Simulation summary

Task: estimate the PBEsol result for VMo6Cr (Cmmm).
Answer: electronic DOS in a window of about ±0.2 eV centered on the Fermi energy 0.615 states/eV per atom, G<sub>H</sub> 121.5 GPa, VRH Young's modulus 316.9 GPa, ν<sub>VRH</sub> 0.304, v<sub>L</sub> (polycrystal) 6.676 km/s and transverse wave speed c<sub>T</sub> in a polycrystalline solid 3.543 km/s

Q: What does PBEsol give for Sr2Pd4As3Pb (P-4m2)?
A: The electronic DOS in a window of about ±0.2 eV centered on the Fermi energy is 0.558 states/eV per atom.

Task: estimate the rSCAN result for C<sub>2</sub>Cr<sub>4</sub>GaNi (P-6m2).
Answer: electronic DOS in a window of about ±0.2 eV centered on the Fermi energy 0.957 states/eV per atom

Q: What does PBEsol give for OsPt<sub>3</sub>Si<sub>4</sub>Y<sub>2</sub> (P-4m2) (biaxially strained by -2.4% in the (001) plane)?
A: The electronic DOS in a window of about ±0.2 eV centered on the Fermi energy is 0.369 states/eV per atom, the elastic strain energy is 16.30 meV atom⁻¹ and the average in-plane stress (σ<sub>xx</sub> + σ<sub>yy</sub>)/2 (tensile > 0) is -6.394 GPa.

Task: estimate the r²SCAN result for In<sub>4</sub>NSb<sub>3</sub> (R3m).
Answer: electronic DOS in a window of about ±0.2 eV centered on the Fermi energy 0.154 states/eV per atom

Task: estimate the r²SCAN result for CoSc<sub>6</sub>Se<sub>2</sub> (P-62m).
Answer: electronic DOS in a window of about ±0.2 eV centered on the Fermi energy 1.128 states/eV per atom

Task: estimate the WC result for LiS<sub>8</sub> (Cm) (1.5 GPa).
Answer: electronic DOS in a window of about ±0.2 eV centered on the Fermi energy 0.201 states/eV per atom

Task: estimate the PBEsol result for PbPd<sub>5</sub>Sn (P4/mmm) (uniaxial [001] strain of -1%).
Answer: electronic DOS in a window of about ±0.2 eV centered on the Fermi energy 0.236 states/eV per atom, elastic strain energy 0.528 meV atom⁻¹ and uniaxial stress (tension positive) -0.888 GPa

Task: estimate the LDA result for Hf<sub>2</sub>Se<sub>4</sub>Te<sub>2</sub>Zr (P-3m1) (biaxially strained by +0.5% in the (0001) plane).
Answer: electronic DOS in a window of about ±0.2 eV centered on the Fermi energy 0.180 states/eV per atom

Q: What does HSE06 give for LiIrNiGa (F-43m)?
A: The electronic DOS in a window of about ±0.2 eV centered on the Fermi energy is 0.241 states/eV per atom and the mean carrier speed at the Fermi energy is 9.484 10⁵ m/s.

Q: What does revTPSS give for HfSe<sub>4</sub>W (P2/m)?
A: The electronic DOS in a window of about ±0.2 eV centered on the Fermi energy is 0.526 states/eV per atom.

Q: What does r²SCAN give for CoIr<sub>2</sub>Nb (Ama2) (cell parameters taken from WIr<sub>2</sub>Co)?
A: The electronic DOS in a window of about ±0.2 eV centered on the Fermi energy is 0.530 states/eV per atom, the G<sub>H</sub> is 181.7 GPa, the VRH Young's modulus is 465.3 GPa, the ν<sub>VRH</sub> is 0.281, the v<sub>L</sub> (polycrystal) is 6.018 km/s and the transverse wave speed c<sub>T</sub> in a polycrystalline solid is 3.323 km/s.

Task: estimate the v2-sregTM result for CrCuGa<sub>2</sub>Hf<sub>2</sub>Ir<sub>2</sub> (P-4m2).
Answer: electronic DOS in a window of about ±0.2 eV centered on the Fermi energy 0.434 states/eV per atom, spin polarisation in the vicinity of the Fermi level -36.82 % and largest atomic spin magnetic moment 1.904 Bohr magnetons

Task: estimate the vdW-DF3-opt2 result for Ag<sub>3</sub>Sn<sub>5</sub> (Pmmm) (remark: doubtful).
Answer: electronic DOS in a window of about ±0.2 eV centered on the Fermi energy 0.336 states/eV per atom

Q: What does LDA give for YPt2Sn (P63/mmc)?
A: The electronic DOS in a window of about ±0.2 eV centered on the Fermi energy is 0.444 states/eV per atom.

Q: What does LDA give for Ag4Cu3Al (I4/mmm)?
A: The electronic DOS in a window of about ±0.2 eV centered on the Fermi energy is 0.298 states/eV per atom.